Ba6RhSb2 (P31m) / PBEsol / lattice constant a 8.908 Å / lattice constant c 4.817 Å
monoclinic Pb4MgSe5 (C2/m), Ga_{Pb} (site 1 of 2), 1 in 12 / r²SCAN / lattice constant a 7.332 Å / lattice constant b 4.219 Å / lattice constant c 17.70 Å / mean distance from the doped site to its 6 nearest neighbours 2.889 Å / change in volume per atom -2.100 %